DFT results

DFT (r2SCAN) predicts that TiCrIrAl [F-43m] has a nearest-neighbour Cr–Al distance of 2.63 angstrom, a nearest-neighbour Ti–Cr distance of 2.63 angstrom and a nearest-neighbour Ti–Ir distance of 2.63 angstrom.
r2SCAN+U gives Cu2TaF8 [P-3m1] a nearest-neighbour Ta–F distance of 1.90 angstrom and a nearest-neighbour Cu–F distance of 1.99 angstrom.
r2SCAN+U gives SrGeMoO5 [C2/c] a nearest-neighbour Ge–O distance of 1.76 angstrom, a nearest-neighbour Mo–O distance of 1.92 angstrom and a nearest-neighbour Sr–O distance of 2.52 angstrom.
r2SCAN+rVV10 gives Ba2AuTe2F2 [P-4m2] a nearest-neighbour Ba–F distance of 2.68 angstrom and a nearest-neighbour Au–Te distance of 2.70 angstrom.
r2SCAN+rVV10 gives SbPS4 [P-1] a nearest-neighbour P–S distance of 2.04 angstrom and a nearest-neighbour Sb–S distance of 2.52 angstrom.
r2SCAN+rVV10 predicts that PbN2S2 [P212121] has a nearest-neighbour N–S distance of 1.54 angstrom and a nearest-neighbour Pb–N distance of 2.41 angstrom.
DFT (r2SCAN) gives Ca4ScMg5 [P4/mmm] a nearest-neighbour Sc–Mg distance of 3.17 angstrom and a nearest-neighbour Ca–Mg distance of 3.42 angstrom.
r2SCAN+rVV10 gives TaNb2VTe8 [R3m] a nearest-neighbour V–Te distance of 2.72 angstrom, a nearest-neighbour Nb–Te distance of 2.80 angstrom and a nearest-neighbour Ta–Te distance of 2.80 angstrom.
r2SCAN+rVV10 predicts that C5H7NO3 [Fdd2] has a nearest-neighbour H–O distance of 1.01 angstrom, a nearest-neighbour H–N distance of 1.02 angstrom, a nearest-neighbour C–H distance of 1.08 angstrom and a nearest-neighbour C–O distance of 1.22 angstrom.
DFT (r2SCAN) gives YMn3Ni2 [Cmmm] a nearest-neighbour Mn–Ni distance of 2.52 angstrom and a nearest-neighbour Y–Ni distance of 2.97 angstrom.
r2SCAN+rVV10 predicts that Cs7Fe4S8 [Cc] has a nearest-neighbour Fe–S distance of 2.17 angstrom and a nearest-neighbour Cs–S distance of 3.40 angstrom.
r2SCAN+rVV10 predicts that Cs2KNbBr6 [C2/m] has a nearest-neighbour Nb–Br distance of 2.64 angstrom, a nearest-neighbour K–Br distance of 3.08 angstrom and a nearest-neighbour Cs–Br distance of 3.66 angstrom.
r2SCAN+rVV10 predicts that Ra2Cu2ThSe5 [C2/m] has a nearest-neighbour Cu–Se distance of 2.44 angstrom, a nearest-neighbour Th–Se distance of 2.88 angstrom and a nearest-neighbour Ra–Se distance of 3.25 angstrom.
r2SCAN+rVV10 predicts that Ra3Mn2S6 [I4/mmm] has a nearest-neighbour Mn–S distance of 2.33 angstrom and a nearest-neighbour Ra–S distance of 3.25 angstrom.
r2SCAN+rVV10 predicts that FrBiTe2 [R-3m] has a nearest-neighbour Bi–Te distance of 3.17 angstrom and a nearest-neighbour Fr–Te distance of 3.85 angstrom.
r2SCAN+U+rVV10 gives KWCl6 [C2/c] a nearest-neighbour W–Cl distance of 2.31 angstrom and a nearest-neighbour K–Cl distance of 3.18 angstrom.
r2SCAN+rVV10 predicts that C17H14ClN3O4S [P-1] has a nearest-neighbour H–N distance of 1.02 angstrom, a nearest-neighbour C–H distance of 1.08 angstrom, a nearest-neighbour C–O distance of 1.22 angstrom, a nearest-neighbour O–N distance of 1.23 angstrom, a nearest-neighbour C–N distance of 1.31 angstrom and a smallest carbon–carbon separation d_min of 1.38 angstrom.
DFT (r2SCAN) predicts that SrIr2Al10 [Cmcm] has a nearest-neighbour Ir–Al distance of 2.59 angstrom, a smallest aluminum–aluminum separation d_min of 2.67 angstrom and a nearest-neighbour Sr–Al distance of 3.20 angstrom.
DFT (r2SCAN) gives YNiCu2Zn [Imm2] a nearest-neighbour Ni–Cu distance of 2.35 angstrom, a nearest-neighbour Ni–Zn distance of 2.42 angstrom and a nearest-neighbour Y–Ni distance of 2.92 angstrom.
DFT (r2SCAN) gives LaFeP2 [P4/nmm] a nearest-neighbour Fe–P distance of 2.31 angstrom, a smallest phosphorus–phosphorus separation d_min of 2.69 angstrom and a nearest-neighbour La–P distance of 3.03 angstrom.
DFT (r2SCAN) predicts that La2PdPt3Al4 [P-4m2] has a nearest-neighbour Pt–Al distance of 2.50 angstrom, a nearest-neighbour Pd–Al distance of 2.52 angstrom and a nearest-neighbour La–Pt distance of 3.32 angstrom.
DFT (r2SCAN) predicts that Ag3Zn3Al [P63/m] has a nearest-neighbour Ag–Zn distance of 2.74 angstrom and a nearest-neighbour Ag–Al distance of 2.79 angstrom.
DFT (r2SCAN) predicts that ZrFe4Ge6 [I-42m] has a nearest-neighbour Fe–Ge distance of 2.27 angstrom and a nearest-neighbour Zr–Fe distance of 2.92 angstrom.
r2SCAN+rVV10 predicts that PaBr2Cl [Imm2] has a nearest-neighbour Pa–Cl distance of 2.75 angstrom and a nearest-neighbour Pa–Br distance of 2.92 angstrom.
DFT (r2SCAN) gives HfZrNi [Fmmm] a smallest nickel–nickel separation d_min of 2.61 angstrom, a nearest-neighbour Hf–Ni distance of 2.69 angstrom and a nearest-neighbour Zr–Ni distance of 2.79 angstrom.
DFT (r2SCAN) gives LaNbO4 [I41/amd] a nearest-neighbour Nb–O distance of 1.85 angstrom and a nearest-neighbour La–O distance of 2.45 angstrom.
DFT (r2SCAN) predicts that RbBi3O4I2 [Amm2] has a nearest-neighbour Bi–O distance of 2.20 angstrom, a nearest-neighbour Rb–O distance of 2.83 angstrom, a nearest-neighbour Bi–I distance of 3.54 angstrom and a nearest-neighbour Rb–I distance of 3.55 angstrom.
DFT (r2SCAN) predicts that Mn3Ni12Cu [P4/mmm] has a nearest-neighbour Ni–Cu distance of 2.48 angstrom, a smallest nickel–nickel separation d_min of 2.48 angstrom and a nearest-neighbour Mn–Ni distance of 2.50 angstrom.
r2SCAN+rVV10 predicts that Rb2AgLuI6 [Fm-3m] has a nearest-neighbour Lu–I distance of 2.94 angstrom, a nearest-neighbour Ag–I distance of 2.97 angstrom and a nearest-neighbour Rb–I distance of 4.18 angstrom.
DFT (r2SCAN) predicts that Pd3Zn3Al2 [P-62m] has a nearest-neighbour Pd–Al distance of 2.57 angstrom and a nearest-neighbour Pd–Zn distance of 2.69 angstrom.
DFT (r2SCAN) predicts that Sc3V3Ru10B4 [Amm2] has a nearest-neighbour Ru–B distance of 2.18 angstrom, a nearest-neighbour V–Ru distance of 2.53 angstrom, a nearest-neighbour V–B distance of 2.61 angstrom and a nearest-neighbour Sc–B distance of 2.63 angstrom.
DFT (r2SCAN) gives Y5Ni2As [I4/mcm] a smallest nickel–nickel separation d_min of 2.77 angstrom, a nearest-neighbour Y–Ni distance of 2.85 angstrom and a nearest-neighbour Y–As distance of 3.17 angstrom.